PBE gives CoAl (R-3m) (antiferromagnetic order between adjacent (11-20) planes) a DOS near EF (about ±0.4 eV) of 1.086 states/eV per atom, a largest on-site spin moment of 0.000 μ_B and a ΔE vs. the FM-initialized calculation of 19.82 meV per Co atom.

r2SCAN predicts that ordered W0.6Mo0.4Si2 (Fmmm) ([100], [001] shear strain component = +3.6%) has a DOS near EF (about ±0.4 eV) of 0.106 states/eV per atom, an energy relative to the unstrained structure of 8.623 meV/atom and a σ_shear of 5.762 GPa.

r2SCAN predicts that HfTi4S3Se7 (P3m1) (-2.4% biaxial strain in the (0001) plane) has a DOS near EF (about ±0.4 eV) of 0.207 states/eV per atom.

RPBE gives Ruddlesden-Popper Sr3Mo2O7 (+2% isotropic strain within the (001) plane) a DOS near EF (about ±0.4 eV) of 0.379 states/eV per atom and a half-trace of the in-plane stress tensor (compression negative) of 4.907 GPa.

PBE gives VFeNiSi (I-4m2) a DOS near EF (about ±0.4 eV) of 0.996 states/eV per atom and a largest on-site spin moment of 1.173 μ_B.

LDA gives Ni3Au4 (Cm) (moments aligned ferromagnetically) a DOS near EF (about ±0.4 eV) of 1.195 states/eV per atom, a near-EF spin polarization of -31.77 % and a largest on-site spin moment of 0.435 μ_B.

PBEsol gives RuCoNiAl6 (P-3m1) (+2% biaxial strain in the (0001) plane, other dimensions held) a DOS near EF (about ±0.4 eV) of 0.535 states/eV per atom and a half-trace of the in-plane stress tensor (compression negative) of 5.093 GPa.

AM05 gives TaSeS (P-6m2) (remark: doubtful) a DOS near EF (about ±0.4 eV) of 0.627 states/eV per atom.